First-principles data

trigonal TiCuInCl6 (space group #149), (0001) biaxial strain, ε = -0.75% | r2SCAN0 | calculated direct band gap: 2.396 eV
rhombohedral Hg2Pb3S4Te (space group #160), under 4 GPa | DFT (r2SCAN) | cell parameter a: 4.110 Å | length of lattice vector c: 49.82 Å | volumetric mass density: 8.741 g/cc | avg. NN distance rNN: 2.864 Å | shortest bond length from Hg to its first coordination sphere: 2.778 Å | distance from Hg to its farthest first-shell neighbor: 2.965 Å
Zr2TiPtS8 (space group P2/m), +3.6% uniaxial strain along [010] | SevenNet-l3i5+D3(BJ) (machine-learned potential) | V/N: 19.9 Å3/atom
monoclinic RhSb3Se3S5 (space group #8) | hybrid DFT (HSE06) (remark: doubtful: it includes the strain energy of another functional's geometry) | formation energy per atom: -0.23 eV atom⁻¹
CuNiO2 (space group I4122), +2% biaxial strain in the (100) plane | PET-MAD-S 1.6 (machine-learned potential) | strain energy: 6.189 meV per atom | ⟨σ∥⟩ (tension positive): 4.731 GPa
Sr4Bi2O (space group I4mm) | DFT (PBEsol) | cell parameter a: 4.962 Å | length of lattice vector c: 17.52 Å | volumetric mass density: 6.037 g/cc | avg. NN distance rNN: 2.877 Å
rhombohedral NbY6Se12 (space group #148), (0001) biaxial strain, ε = -3% | DFT (r2SCAN) | out-of-plane strain normal to (0001): 3.318 %
Mg2SbN3 (space group C2/c) | SevenNet-l3i5 (machine-learned potential) (remark: without LO-TO splitting) | ω_max(Γ): 648 cm⁻¹